DFT results

Calculations on monoclinic Ba₃Rh₂Zn₄ (C2/m) with DFT (r2SCAN) yield an ε2^inter(3 eV) of 7.6 and an ε2^inter(5 eV) of 4.0.

With DFT (r2SCAN), we obtain for Na3OsN3 (Cmcm) an electron band mass of 3.40 mₑ.

Calculations on monoclinic CaLa₂HfAs₄ (P2/m) with r²SCAN+rVV10 yield an ε2^inter(0.5 eV) of 4.6, an ε2^inter(0.75 eV) of 9.1, an ε2^inter(1 eV) of 12, an ε2^inter(1.25 eV) of 12, an ε2^inter(1.5 eV) of 11 and an ε2^inter(2 eV) of 11.

With DFT (r2SCAN), we obtain for orthorhombic TiAsS (Immm) a titanium 3d density of states at the Fermi energy per eV per titanium atom of 0.28, an arsenic 4s density of states at the Fermi energy per eV per arsenic atom of 0.004, an arsenic 4p density of states at the Fermi energy per eV per arsenic atom of 0.10 and a sulfur 3p density of states at the Fermi energy per eV per sulfur atom of 0.058.

With DFT (r2SCAN), we obtain for Cu2ZnSiTeSe3 (Cm) a single-crystal elastic constant C46 of -0.8 GPa.

With DFT (r2SCAN), we obtain for LaAg3Si2 (C2/m) an ε2^inter(0.5 eV) of 61, an ε2^inter(0.75 eV) of 33, an ε2^inter(1 eV) of 26, an ε2^inter(1.25 eV) of 22, an ε2^inter(1.5 eV) of 18 and an ε2^inter(2 eV) of 15.

Calculations on orthorhombic CaAuScTe₃ (Cmcm) with r²SCAN+rVV10 yield a mean atoms-in-molecules (AIM) basin volume for Ca of 15.0 Å³, a mean atoms-in-molecules (AIM) basin volume for Au of 24.7 Å³, a mean atoms-in-molecules (AIM) basin volume for Sc of 12.1 Å³ and a mean atoms-in-molecules (AIM) basin volume for Te of 37.2 Å³.

Calculations on monoclinic Y₄GaAl (C2/c) with DFT (r2SCAN) yield an unscreened plasma frequency of 2.17 eV, an RMS Fermi velocity of 2.46 ×10⁵ m/s, a ρ0λ product of 29.0 ×10⁻¹⁶ Ω m², a min. plasma freq. of 1.62 eV, a Drude plasma energy (maximum over directions) of 2.96 eV and a resistivity scaling figure of merit ρλ for the best axis of 18.2 ×10⁻¹⁶ Ω m².

With DFT (r2SCAN), we obtain for monoclinic Ca₄Y₃S₈ (C2/m) an unscreened plasma frequency of 2.60 eV, an RMS Fermi velocity of 6.00 ×10⁵ m/s, a ρ0λ product of 44.6 ×10⁻¹⁶ Ω m², a min. plasma freq. of 2.05 eV, a Drude plasma energy (maximum over directions) of 3.01 eV and a resistivity scaling figure of merit ρλ for the best axis of 33.7 ×10⁻¹⁶ Ω m².

With DFT (r2SCAN), we obtain for K3Pd3P2 (R-3m) an unscreened Drude ħω_p of 2.00 eV, a smallest principal Drude plasma energy ħω_p of 1.90 eV, a solar absorptivity of the opaque material of 63 %, a visible light transmittance of a 10 nm film of 70 %, a hyperbolic window width of 0.00 eV and an avg. Im ε_inter for λ from 800 to 2500 nm of 15.

Calculations on hexagonal Ca₃AuAl₃Si₂ (P6̄2m) with DFT (r2SCAN) yield a density of electronic states at εF of 0.13 per eV per atom.

Calculations on monoclinic CsK₄Pu₃O₁₂ (C2/m) with r²SCAN+U yield a depth of the opposite-spin VBM below the overall VBM of 0.51 eV and an opposite-spin conduction band edge above the CBM of 0.29 eV.

Calculations on monoclinic Na₂Bi(AsO₄)(CO₃) (P2₁/m) with r²SCAN shifted to the HSE06 gap + SOC yield a refractive index nb at 589 nm of 1.78, a refractive index at 589 nm in a direction 34° from the a axis of 1.79 and a principal refractive index at 589 nm (axis inclined 35° to c) of 1.83.

With DFT (r2SCAN), we obtain for tetragonal LaCu₄ (I4̄m2) a 5d orbital population per La atom (occupied states) of 2.5, a La 5d-band center vs. EF (occupied states) of -2.54 eV, a 4f orbital population per La atom (occupied states) of 0.2, a La 4f-band center vs. EF (occupied states) of -2.12 eV, a 3d orbital population per Cu atom (occupied states) of 9.7 and a Cu 3d-band center vs. EF (occupied states) of -3.10 eV.

With hybrid DFT (HSE06), we obtain for monoclinic RuHBrCl₆ (C2) a calculated smallest direct band-gap energy Eg,dir of 1.62 eV.

Calculations on Na3Pm2AcS6 (C2/m) with r²SCAN+rVV10 shifted to the HSE06 gap yield a long-wavelength index of refraction of 2.22, an optical dielectric constant of 4.92, a refractive index n (λ = 589 nm) of 2.33, a birefringence in the long-wavelength limit of 0.109, an optical anisotropy Δn (589 nm) of 0.130 and a reciprocal dispersive power of 15.

With DFT (r2SCAN), we obtain for Cs3GdF6 (I4/m) an electron band mass of 0.53 mₑ.

Calculations on orthorhombic Nb₂BN (Cmcm) with DFT (r2SCAN) yield a mean net atomic charge of Nb from Bader analysis of 1.39 e, a mean net atomic charge of B from Bader analysis of -1.02 e and a mean net atomic charge of N from Bader analysis of -1.75 e.

Calculations on tetragonal TiVSn (I4/mmm) with DFT (r2SCAN) yield a formation enthalpy of -0.23 eV per atom.

Calculations on triclinic CsBiCl₁₄ (P1) with r²SCAN+rVV10 yield a modulus of the bismuth nuclear quadrupole coupling e²Qq/h of 269 MHz and a highest NQR transition frequency for Bi of 42.7 MHz.

Calculations on NiSeO2 (C2) with r²SCAN+U+rVV10 yield an effective electron mass at 4° to the a* axis of 1.2 mₑ, a me* at 4° from c of 1.5 mₑ and an electron m* (∥ b) of 4.7 mₑ.

With r²SCAN+rVV10, we obtain for orthorhombic Cs₂GeTe₄ (Pnma) a nearest-neighbour Ge–Te distance of 2.57 angstrom and a nearest-neighbour Cs–Te distance of 3.85 angstrom.

With r²SCAN+rVV10, we obtain for LuTe3 (Cmcm) an ε2^inter(3 eV) of 6.7 and an ε2^inter(5 eV) of 12.

Calculations on orthorhombic Ag₆Zn₄Al (Cmcm) with DFT (r2SCAN) yield an ε2^inter(0.5 eV) of 51, an ε2^inter(0.75 eV) of 24, an ε2^inter(1 eV) of 29, an ε2^inter(1.25 eV) of 27, an ε2^inter(1.5 eV) of 33 and an ε2^inter(2 eV) of 15.